DFT results

BaPt2AsSb(010) slab (P21/m), 4.6 Å film
functional: r2SCAN meta-GGA
remark: doubtful
mean density of states in a window of roughly ±0.2 eV centred on EF: 0.471 states/eV per atom

Zr5Ru(100) slab (C2/m), 10.2 Å film
functional: r2SCAN meta-GGA
mean density of states in a window of roughly ±0.2 eV centred on EF: 1.265 states/eV per atom

Rh2AgGa2(100) slab (P4/mbm), 10.6 Å film
functional: optPBE-vdW
mean density of states in a window of roughly ±0.2 eV centred on EF: 0.450 states/eV per atom

La6C2N (C2/m), (010) surface, 3.6 Å film
functional: r2SCAN meta-GGA
mean density of states in a window of roughly ±0.2 eV centred on EF: 1.207 states/eV per atom

TiTa2W2Mo4(001) slab (C2/m), 13.4 Å film
functional: vdW-DF3-opt2
mean density of states in a window of roughly ±0.2 eV centred on EF: 0.686 states/eV per atom

Nb8Sn(100) slab (I4/mmm), 9.8 Å film
functional: r²SCAN+SOC
mean density of states in a window of roughly ±0.2 eV centred on EF: 1.138 states/eV per atom

Co5Te6 (R-3), (10-11) surface, 10.8 Å film
functional: r2SCAN meta-GGA
mean density of states in a window of roughly ±0.2 eV centred on EF: 0.786 states/eV per atom

Ni7Al(100) slab (I4/mmm), 7.0 Å film
functional: HSE06 hybrid DFT
remark: doubtful: the cells may be in different spin or electronic states, so their differences needn't come from the stated change
mean density of states in a window of roughly ±0.2 eV centred on EF: 0.247 states/eV per atom
spin polarization near the Fermi level: 2.34 %
largest local spin magnetic moment μ_spin: 0.931 μB